DFT results

C5H11N (P21/c) was studied in r2SCAN+rVV10, where its energy above hull equals 78 meV/atom, its cohesive energy equals 4.22 eV/atom and its density equals 1.12 g/cm³.

LaCoGa (Pnma, orthorhombic) was studied in DFT-r2SCAN, where its states at the Fermi level equals 0.59 per eV per atom.

Within DFT-r2SCAN, RaSrPb2O6 (Pmc21) is found to have a nearest neighbours (Pb–O) of 2.15 Å, a nearest neighbours (Sr–O) of 2.56 Å and a nearest neighbours (Ra–O) of 2.71 Å.

Within DFT-r2SCAN, SrMg<sub>3</sub>In (P2<sub>1</sub>/m, monoclinic) is found to have a formation energy of -0.2 eV/atom.

Within DFT-r2SCAN, Hf<sub>4</sub>Al<sub>11</sub>Si (Pmmm, orthorhombic) is found to have a mean Bader basin volume (Hf) of 16.6 Å³, a mean Bader basin volume (Al) of 16.2 Å³ and a mean Bader basin volume (Si) of 22.2 Å³.

Within r2SCAN+U, Na<sub>2</sub>ThPuF<sub>8</sub> (I-4m2, tetragonal) is found to have a volume of 15 Å³/atom.

NaH<sub>4</sub>F<sub>5</sub> (I4<sub>1</sub>/a, tetragonal) was studied in DFT-r2SCAN, where its volume equals 10 Å³/atom.

Within r2SCAN shifted to the HSE06 gap+SOC, BiZr<sub>3</sub>F<sub>15</sub> (P-1, triclinic) is found to have a refractive index at 589 nm (at 40° from c) of 1.63, a refractive index at 589 nm (at 20° from a) of 1.64 and a refractive index at 589 nm (at 58° from b) of 1.65.

Cu2PtGa (F-43m) was studied in DFT-r2SCAN, where its unscreened plasma energy of free electrons equals 8.33 eV, its lowest plasmon equals 14.36 eV, its plasmonic quality −ε1/ε2 at 633 nm equals 1.2, its sunlight absorbed by an opaque piece equals 24 %, its daylight through a 10 nm film equals 44 % and its mean interband ε2 from 800 to 2500 nm equals 15.

Within DFT-r2SCAN, TlHgRu<sub>2</sub>O<sub>8</sub> (C2/m, monoclinic) is found to have an electron mass (at 9° from the normal to the bc plane) of 1.7 m_e, an electron mass (along b) of 2.0 m_e and an electron mass (at 9° from c) of 25 m_e.

AlSbO3 (P212121) was studied in r2SCAN+rVV10 shifted to the HSE06 gap, where its refractive index at long wavelengths equals 1.85, its electronic permittivity equals 3.41, its refractive index at 589 nm equals 1.89, its birefringence at long wavelengths equals 0.077, its birefringence at 589 nm equals 0.088 and its Abbe number equals 30.

CH<sub>5</sub>ClNO<sub>3</sub>PZn (P2<sub>1</sub>/c, monoclinic) was studied in r2SCAN+rVV10, where its mean Bader charge (Cl) equals -0.69 e.

Within DFT-HSE06, MoBr3 (P63/mcm) is found to have a calculated band gap of 3.1 eV.

Within r2SCAN shifted to the HSE06 gap, AmAt2·2H2O (C2/c) is found to have a calculated onset above band gap of 1.15 eV, an onset of direct absorption at 10 per μm of 3.38 eV, a direct absorption at 589 nm of 0.14 per μm and an efficiency of an ideal solar cell 0.5 μm thick by direct absorption of 6.8 %.

Within r2SCAN shifted to the HSE06 gap+SOC, lead formate (P2<sub>1</sub>2<sub>1</sub>2<sub>1</sub>, orthorhombic) is found to have an onset of direct absorption at 1 per μm of 5.00 eV, a calculated onset above band gap of 0.13 eV, an onset of direct absorption at 10 per μm of 5.24 eV, a direct absorption at 589 nm of 0.00 per μm and an efficiency of an ideal solar cell 0.5 μm thick by direct absorption of 0.0 %.

Within DFT-r2SCAN, Sc4ZrAl5 (P4/mmm) is found to have a shear modulus of 34.7 GPa, a Young's modulus of 91.8 GPa, a Poisson ratio of 0.32, a density of 3.52 g/cm³, a hydrostatic bulk modulus of 86.4 GPa and a universal anisotropy index of 17.